{"compound": "Sc at the (11-21)[1-100] symmetric tilt grain boundary in hcp Ru", "system": "substituting for Ru, 2.39 solute atoms per nm²", "method": "LAK + Landauer transport", "remark": "the same calculation in r2SCAN missed its lab check on pure metals' clean boundaries; may not be converged", "specific resistance added to the clean boundary's [fΩ m²]": 0.18, "specific resistance [fΩ m²]": 0.578, "mean electron reflection probability [%]": 47.6, "Landauer conductance per area [×10¹⁵ S/m²]": 0.8232}
{"compound": "amorphous phase of In-Ga-Zn-O with 4:2:3 cation stoichiometry", "system": "O atom (bonded to 1 In and 2 Zn at 1.89 to 2.13 Å), quenched sample no. 3, free of defects", "method": "r2SCAN with semicore states", "remark": "such values missed their lab check; a learned potential made the glass", "quadrupole coupling C_Q of ¹⁷O [MHz]": 5.47}
{"compound": "3C-carborundum", "system": "vacancy-nitrogen pair (V_C–N_C), 3C polytype, charge 0, spin 1/2, about Cs symmetry, nucleus: Si with 3 C at 1.87 to 1.92 Å and 1 Si at 2.64 Å, with the most spin, mean of 2 alike", "method": "PBEsol on HSE06 geometries", "net spin on the atom (in its Voronoi cell) [electrons]": 0.158}
{"compound": "bare Ta(110)", "system": "ordered monolayer of the phosphonic acid C4H11O3P (R-PO(OH)2 → RPO3H* + ½ H2, R = butyl)", "method": "optB88-vdW on rev-vdW-DF2 geometries", "remark": "this kind of calculation missed its lab check; at one density or more, a proton has passed between the heads, so the equation gives their average form", "packing density with the lowest energy per molecule (out of 3.72, 4.35 and 5.21) [molecules/nm²]": 4.35}
{"compound": "transfer of one hydrogen atom from AlH(CH3)2* to the surface, leaving Al(CH3)2*, on Al/Sc-terminated Al3Sc(111) at an initial coverage of 16.4 Al* per nm²", "system": "periodic surface cell of 1.16 square nanometres", "method": "harmonic transition-state theory on rev-vdW-DF2", "remark": "this method missed its lab check on clean surfaces' barriers; the barrier may be too high, as the path starts above the reactants' lowest state; counts from the reactant's rearranged layer", "log10 of the reaction probability per collision from the gas (300 °C)": 0.0}
{"compound": "Cu at the coincidence interface of Al(111) with Al2-terminated α-Al2O3(0001)", "system": "one solute per 0.83 nm² of interface, lattice-matched at 3:1 surface cells with a 30° twist, mismatch strain of 2.8% and 2.8% taken up by Al2O3", "method": "RPBE", "remark": "not checked against measurements; an idealized interface, with no sites tried inside the Al2O3; the interface's composition is only metastable", "segregation energy from a substitutional site in bulk Al (negative if bound) (most stable site) [eV]": -0.08}
{"compound": "titanium monoaluminide", "space_group": "P4/mmm", "system": "free-standing (111) nanofilm (thickness 0.69 nm), slab of 3 atomic layers, T = 300 K, current in the [11-2] direction, Miller indices based on the 4-atom cell", "method": "r²SCAN", "remark": "not checked against measurements; magnetic here, unlike the bulk, perhaps spuriously; functionals differ widely on its moments", "ballistic conductance per width (Fermi level shifted by -0.2 eV) [G₀/nm]": 4.43, "ballistic conductance per width (Fermi level shifted by -0.1 eV) [G₀/nm]": 4.59, "ballistic conductance per width (Fermi level shifted by +0.1 eV) [G₀/nm]": 4.98, "ballistic conductance per width (Fermi level shifted by +0.2 eV) [G₀/nm]": 4.95}
{"compound": "monoclinic hafnium(IV) oxide", "space_group": "P2_1/c", "system": "molybdenum interstitial defect, charge +2, spin 1, about Ci symmetry, nucleus: Hf with 7 O at 2.03 to 2.23 Å, 3.83 Å from the atom with the most spin, mean of 2 alike", "method": "r2SCAN on HSE06 geometries", "remark": "the ground state is unsure", "net spin on the atom (in its Voronoi cell) [electrons]": 0.006}
{"compound": "gas-phase reaction AlH(CH3)2 + N2H4 → Al(NH2NH)(CH3)2 + H2", "method": "transition-state theory with Eckart tunneling on ωB97M-V//ωB97X-D3(BJ)", "remark": "this method missed its lab check on rates", "log10 of the reaction probability per collision (100 °C, high-pressure limit)": -5.6, "log10 of the reaction probability per collision (200 °C, high-pressure limit)": -5.5, "log10 of the reaction probability per collision (300 °C, high-pressure limit)": -5.3, "log10 of the reaction probability per collision (400 °C, high-pressure limit)": -5.2}
{"compound": "Ni substituting for Si at the metastable form of the coincidence interface of Si-terminated NiSi2(111) with O-terminated α-quartz SiO2(0001)", "system": "one antisite atom per 0.88 nm², matched at 7:4 surface cells, rotated by 19.1°, SiO2 strained by 2.4% and 2.4%", "method": "r²SCAN", "remark": "not checked against measurements; an idealized interface, with no sites tried inside the SiO2; the partner has distorted; the clean interface may be only metastable", "segregation energy from a substitutional site in bulk NiSi2 (negative if bound) (most stable site) [eV]": 1.07}
{"compound": "gas-phase reaction AlMe2(NSi2H6) → AlMe2 + NSi2H6", "system": "NSi2H6: disilylamido", "method": "a collision-limit estimate on ωB97M(2)//PBE0-D3(BJ)", "remark": "not checked against measurements", "log10 of an upper bound on the high-pressure rate constant in s⁻¹ (200 °C)": -34.7, "log10 of an upper bound on the high-pressure rate constant in s⁻¹ (300 °C)": -25.3, "log10 of an upper bound on the high-pressure rate constant in s⁻¹ (400 °C)": -18.6}
{"compound": "Ca/Zr co-doped rocksalt GaN with 8.33% Ca and 8.33% Zr on the cation sites", "system": "σ = 0, single SQS configuration, Ga40Ca4Zr4N48", "method": "r2SCAN+rVV10", "remark": "not checked against measurements", "lattice constant a [Å]": 4.382}
{"compound": "SiHF2* → SiF2* + H* on Co/Si-terminated CoSi2(110)", "method": "optB88-vdW//rev-vdW-DF2", "remark": "the same calculation in rev-vdW-DF2 missed its lab check", "activation barrier from the adsorbed reactant [eV]": 0.13}
{"compound": "titanium disilicide", "space_group": "Fddd", "system": "free-standing (001) nanofilm (thickness 0.43 nm), a < b < c setting, 2 atomic planes, 300 K, I ∥ [100]", "method": "RPBE on rescaled r2SCAN geometries", "remark": "not checked against measurements", "ballistic conductance per width (Fermi level shifted by -0.2 eV) [G₀/nm]": 3.66, "ballistic conductance per width (Fermi level shifted by -0.1 eV) [G₀/nm]": 4.19, "ballistic conductance per width (Fermi level shifted by +0.1 eV) [G₀/nm]": 4.38, "ballistic conductance per width (Fermi level shifted by +0.2 eV) [G₀/nm]": 4.28}
{"compound": "the gas-phase dissociative ionization e⁻ + CrO2Br2 → CrOBr2 + O⁺ + 2 e⁻", "method": "r2SCAN-D4//ωB97X-D3(BJ)", "remark": "not checked against measurements; the double hybrid and the other functionals disagree", "thermochemical threshold energy at 0 K [eV]": 18.42}
{"compound": "amorphous InGaZnO4", "system": "O atom (bonded to 1 In, 1 Ga and 1 Zn; 2.72 Å from the defect) at an O vacancy holding one H (charge +1; as H on metal; the missing O was bonded to 1 In, 1 Ga and 1 Zn; nearest metals Ga at 2.0 Å, In at 2.3 Å, Zn at 2.5 Å, Ga at 2.8 Å and Ga at 3.2 Å)", "method": "LAK on r2SCAN geometries", "remark": "such values missed their lab check; a learned potential made the glass", "quadrupole coupling C_Q of ¹⁷O [MHz]": 5.79}
{"compound": "the gas-phase reaction Hhfac → CF3C(OH)CHCO + CF3", "system": "Hhfac: hexafluoroacetylacetone (enol), hfac: hexafluoroacetylacetonate", "method": "a collision-limit estimate on CCSD(T)//PBE0-D3(BJ) with Lindemann falloff", "remark": "not checked against measurements", "log10 of an upper bound on the rate constant in s⁻¹ (300 °C, in 100 Pa of N2)": -13.8}
{"compound": "otherwise clean GaAs(001)-c(4×4)β", "system": "reaction C2H5* → C2H5(g) (desorption of a radical) at a surface As atom, a neighbouring As bears nothing, the dimer is the middle one of its block, 1.28 nm² cell", "method": "r2SCAN+rVV10", "length of the As-C bond before it breaks [Å]": 1.97}
{"compound": "beta-trisilicon tetranitride", "space_group": "P6_3/m", "system": "oxygen-oxygen pair (O_i–O_i), lowest-energy configuration for each charge state", "method": "DD-r2SCAN", "remark": "not checked against measurements", "transition level above valence band (0/-1) [eV]": 2.34, "pressure coefficient of the transition level's height above the valence band (0/-1) [meV/GPa]": -6, "pressure coefficient of the transition level's depth below the conduction band (0/-1) [meV/GPa]": 20}
{"compound": "amorphous SiO2 with 4.1 F per nm²", "system": "etch step (*O)SiF3 + ClF3(g) → *OClF2 + SiF4(g) (ClF3 breaking the last Si-O back bond; once the site has reacted with 1 HF), at the Si that starts bonded to F at 1.56, F at 1.57, F at 1.57 and O at 1.61 Å, whose 1.61 Å bond breaks, 1.45 nm² cell", "method": "HSE06-D3(BJ)//r2SCAN+rVV10 with a CCSD(T) cluster correction", "remark": "not checked against measurements; one patch of a glass that a learned potential made; one site of one small amorphous model; other bonds change too; the surface is metastable, as it has a lower form", "reaction energy (from the separated reactants to the separated products) [eV]": 0.01, "reaction energy (from the separated reactants to the adsorbed products, before desorption) [eV]": -0.35}
{"compound": "amorphous In-Ga-Zn oxide (In:Ga:Zn = 10:1:1)", "system": "O atom (bonded to 4 In; 2.96 Å from the defect) at an O vacancy holding two H (charge 0; as two H on metals; the missing O was bonded to 4 In; nearest metals In at 2.1 Å, In at 2.2 Å, In at 2.3 Å, In at 2.3 Å and In at 3.4 Å)", "method": "r²SCAN", "remark": "such values missed their lab check; a learned potential made the glass", "quadrupole coupling C_Q of ¹⁷O [MHz]": 1.12, "field-gradient asymmetry η": 0.15}
{"compound": "magnesium-doped wurtzite ZnO (66.7% of cation sites)", "system": "(0001) film under -2% biaxial strain, one quasirandom Mg32Zn16O48 supercell, lowest of the unconstrained polarization-reversal paths found, 48 f.u. reversed", "method": "r2SCAN+rVV10", "volume per cation site (at the transition state) [Å³]": 23.45, "c/a ratio (at the transition state)": 1.665, "computed band gap (at the transition state) [eV]": 2.91}
{"compound": "first transition state in the aqueous cleavage of the Si-H bond of Si(SiH3)3-H (a cluster model of silicon) by OH⁻ with N(CH3)4⁺", "system": "3 further explicit waters, etchant at 1 mol/L, its parts already together, associative path; at this point: Si-O forms", "method": "B3LYP-D4/C-PCM", "Si-H distance (bond to the leaving group) [Å]": 1.483, "magnitude of the imaginary frequency [cm-1]": 111, "Si-O distance (forming bond) [Å]": 2.300, "angle between the forming bond and the bond to the leaving group [degrees]": 77}
{"compound": "titanium(IV) carbide", "space_group": "Fm-3m", "system": "oxygen atoms randomly occupying carbon lattice sites, defect-to-lattice-site ratio 2.9:100, corresponding to 6% of the carbon positions", "method": "GGA-PBEsol", "typical distance from O to the nearest O [Å]": 4.53, "typical distance from O to the nearest C [Å]": 3.01, "typical distance from O to the nearest Ti [Å]": 2.17, "typical distance from C to the nearest C [Å]": 3.02, "typical distance from C to the nearest Ti [Å]": 2.13, "typical distance from Ti to the nearest Ti [Å]": 3.01}
{"compound": "H-covered InP(001)-2×2", "system": "reaction As4(g) → As4* (adsorption of a growth species), one H on each dimer, 1.39 nm² cell", "method": "r2SCAN+rVV10", "remark": "its k-points omit Γ, so the gap may be too wide", "highest occupied level of the slab (before adsorption, relative to vacuum) [eV]": -5.05, "lowest unoccupied level of the slab (before adsorption, relative to vacuum) [eV]": -3.59, "highest occupied level of the slab (with the molecule adsorbed, relative to vacuum) [eV]": -4.86, "lowest unoccupied level of the slab (with the molecule adsorbed, relative to vacuum) [eV]": -3.40}
{"compound": "first transition state in the aqueous cleavage of the Si-N bond of Si(OH)2-NH in the ring Si(OH)2NH(SiH2NH)2 (a cluster model of silicon nitride) by H3PO4", "system": "3 further explicit waters, etchant at 1 mol/L, associative path; at this point: Si-O forms", "method": "B3LYP-D4/C-PCM", "Si-N distance (bond to the leaving group) [Å]": 1.710, "magnitude of the imaginary frequency [cm-1]": 55, "Si-O distance (forming bond) [Å]": 2.517, "angle between the forming bond and the bond to the leaving group [degrees]": 84}
{"compound": "otherwise H-covered Si(110)", "system": "band of the twist of SiH2 bonded to C and Si (mixed with the rock of CH3 bonded to Si; bend of SiH bonded to three Si; one mode per cell) at the reacting site after the step SiH3CH3(g) → SiH2CH3* + H* (at two bonded surface atoms (bare Si and bare Si)), 1.3 nm² cell", "method": "GGA-PBEsol", "remark": "not checked against measurements; the product may have lower forms; rough, from few k-points", "infrared intensity (per cell, summed over both in-plane directions) [km/mol]": 19}
{"compound": "SiI2(CH3)2* → SiI(CH3)2* + I* on Cu(111)", "method": "harmonic transition-state theory on rev-vdW-DF2", "remark": "this method missed its lab check on barriers; an adsorbate has partly split", "log10 of the backward rate constant in s⁻¹ (300 °C, per site at unit coverages)": -2.7}
{"compound": "amorphous phase of In-Ga-Zn-O with 1:1:2 cation stoichiometry", "system": "O atom (bonded to 2 Ga and 1 Zn; 3.01 Å from the defect) at interstitial H (charge +1; as a hydroxyl; nearest metals Ga at 2.4 Å, Ga at 2.6 Å, In at 2.8 Å, Zn at 3.1 Å and In at 3.3 Å)", "method": "LAK on r2SCAN geometries", "remark": "such values missed their lab check; a learned potential made the glass", "quadrupole coupling C_Q of ¹⁷O [MHz]": 3.73}
{"compound": "reaction [Ga(H2O)6]³⁺ + N2H4 ⇌ [Ga(N2H5)(OH)(H2O)4]³⁺ + H2O in aqueous solution", "system": "ligand, in any protonation state: hydrazine", "method": "r2SCAN-D4/SMD//B3LYP-D4 with no outer waters", "remark": "the same calculation in ωB97M-V/SMD missed its lab check; the method's mean absolute error on like measurements is 8.8 log units", "log10 of the binding constant at 25 °C": 8.3}
{"compound": "ordered Si0.5Ge0.5", "space_group": "F-43m", "system": "Ge primary knock-on atom (PKA), primary knock-on atom with 4 bonds to Si, given 27.1 eV of kinetic energy roughly 3° from [110], 33° from head-on with a bonded neighbor, aimed 0.2 Å wide of the Ge atom 3.9 Å ahead, one 144-atom simulation at 0 K", "method": "r²SCAN", "remark": "not checked against measurements", "potential energy over the perfect crystal's (at the trajectory's highest frame) [eV]": 21.29}
{"compound": "Cu(acac)2 adsorbed on Al-terminated θ-CuAl2(001) precovered with 3.8 CH3 per nm²", "system": "1.83 nm² cell, acac: acetylacetonate", "method": "RPBE//rev-vdW-DF2", "remark": "the same calculation in rev-vdW-DF2 missed its lab check on clean surfaces; the surface itself rearranges; it may split as it lands; the search may have missed a lower arrangement of the layer", "adsorption energy (negative if bound) [eV]": -1.16}